Formula & Symmetry & Functional & Remark & Result \\
\hline
YFeSi2 & P21/m, no. 11 & DFT-r2SCAN & - & maximum local moment m_max 0.53 μ_B; magnetization 0.00 T; absolute spin polarisation at the Fermi level 0.0 %; ferromagnetic stabilization energy relative to the lowest competing magnetic order -401 meV per magnetic atom \\
Ti2Mn3PtC & P4/mmm, no. 123 & DFT-r2SCAN & - & maximum local moment m_max 2.77 μ_B; magnetization 0.74 T; absolute spin polarisation at the Fermi level 35 %; ferromagnetic stabilization energy relative to the lowest competing magnetic order 27 meV per magnetic atom \\
Fe2Se3 & Imm2 & DFT-r2SCAN & - & maximum local moment m_max 3.39 μ_B; magnetization 0.00 T; ferromagnetic stabilization energy relative to the lowest competing magnetic order -503 meV per magnetic atom \\
BaMnS3 & P63/mmc, no. 194 & DFT-r2SCAN & - & maximum local moment m_max 2.90 μ_B; magnetization 0.00 T; ferromagnetic stabilization energy relative to the lowest competing magnetic order -51 meV per magnetic atom \\
HoZrO3 & Pnma & DFT-r2SCAN & 4f moments left out & maximum local moment m_max 0.21 μ_B; magnetization 0.00 T; ferromagnetic stabilization energy relative to the lowest competing magnetic order -48 meV per magnetic atom \\
FeCu3 & P4/mmm, no. 123 & DFT-r2SCAN & - & maximum local moment m_max 3.08 μ_B; magnetization 0.00 T; absolute spin polarisation at the Fermi level 0.0 %; ferromagnetic stabilization energy relative to the lowest competing magnetic order -133 meV per magnetic atom \\
Li7Cr2O6F3 & C2/m & DFT-r2SCAN & - & maximum local moment m_max 1.64 μ_B; magnetization 0.00 T; ferromagnetic stabilization energy relative to the lowest competing magnetic order -11 meV per magnetic atom \\
LiTi2In & I4/mmm & DFT-r2SCAN & the magnetic order is undecided & maximum local moment m_max 0.99 μ_B; magnetization 0.00 T; absolute spin polarisation at the Fermi level 0.0 %; ferromagnetic stabilization energy relative to the lowest competing magnetic order -1 meV per magnetic atom \\